DFT results

* ordered Mg0.5Zn2.5P2 (space group P-42m, #111): PET-OMat-S (machine-learned potential) cell volume per atom 19 Å³ per atom